Compound; Symmetry; System; Theory; Result
Sc2GaAlN4; C2/m; (010)-oriented surface, film thickness 7.7 Å; r2SCAN meta-GGA; surface energy σ 2.66 J/m^2
CaNi4Sn6; I-42m; (100)-oriented surface, film thickness 10.1 Å; GGA-PBEsol; workfunction 4.31 eV